DFT results

When neutral antisite Se on the Mg sublattice (Se_Mg) in MgAl2Se4 in P-42m, #111 (relative to the pure elements, supercell of 28 atoms) is calculated with r2SCAN meta-GGA, the formation enthalpy is 4.3 eV.
When Hf2Ir in I4/mmm is calculated with MACE-MPA-0 (machine-learned potential), the enthalpy of formation is -0.7 eV atom⁻¹.
We ran GW (G₀W₀@PBEsol) on the (10-10) surface of MgPb2S3 in P-3m1, #164 (13.8 Å thick) and found that its calculated band-gap energy is 1.8 eV.
We ran HSE06 hybrid DFT on a neutral C vacancy (V_C) in PbC2N2S2 in C2/c, #15 (28 atoms/cell) and found that its calculated largest eigenvalue gap in the neighborhood of the Fermi level is 1.991 eV, its calculated energy separation between the highest filled and lowest empty states is 1.991 eV, its net spin magnetisation per cell is 2 μ_B and its largest atomic spin magnetic moment is 0.547 μ_B.
When the (10-10) surface of Y3AsS2 in P-3m1 (13.6 Å film) is calculated with r2SCAN meta-GGA, the work function φ is 3.4 eV.
We ran HSE12 on the (110) surface of antimony telluride in Fdd2, #43 (9.5 Å thick) and found that its calculated minimum vertical band gap is 1.306 eV.
When Sr-site Ba (Ba_Sr) (site 1 of 2) in Sr2Cu in Pnma, #62 (1/16 substitution) is calculated with rev-vdW-DF2, the mean density of states in a window of roughly ±0.4 eV centred on EF is 0.808 states/eV per atom.
We ran DFT (PBEsol) on Ba6CaMg in I4/mmm, #139 and found that its mean density of states in a window of roughly ±0.2 eV centred on EF is 1.542 states/eV per atom, its isotropic shear modulus μ (Hill approximation) is 5.57 GPa, its E_VRH is 14.00 GPa, its elastic stiffness c11 is 21.38 GPa, its elastic stiffness c12 is 1.37 GPa and its elastic stiffness c13 is 8.79 GPa.
When the (100) surface of LaPtGe3 in P2/m, #10 (17.0 Å thick) is calculated with DFT (PBEsol), the calculated band-gap energy is 0.0 eV.
We ran DFT (PBEsol) on Co substituting for Fe (next to 4 Fe, 3 Ni and 5 Pt) in Fe5Pt4Ni4 in P-1 (1 in 10) and found that its ΔE_sub is 0.1 eV.
When Zn2SnGeO6 in R3, #146 is calculated with DFT (PBEsol), the compression modulus is 203 GPa.
We ran r2SCAN meta-GGA on a neutral In vacancy (V_In) (site 1 of 2) in Y12In3Al in P4/mmm, #123 (32 atoms/cell) and found that its average outward movement of the atoms coordinating the defect site is 0.049 Å and its largest atomic shift in the host crystal is 0.074 Å.
We ran SevenNet-l3i5 (machine-learned potential) on the (100) surface of ScHfTi2Sb2 in I4mm, #107 (7.9 Å thick) and found that its E_surf is 1.2 J/m^2.
When Pb3S2Se in Immm, #71 is calculated with HISS, the calculated minimum vertical band gap is 0.971 eV.
We ran SevenNet-l3i5 (machine-learned potential) on Sn-site Ge (Ge_Sn) in Rh7Sn in Fm-3m, #225 (1/4 substitution) and found that its ΔE_sub is -0.2 eV.
When TaW3S2Se6 in P-6m2, #187 is calculated with r2SCAN meta-GGA, the mean density of states in a window of roughly ±0.4 eV centred on EF is 0.166 states/eV per atom.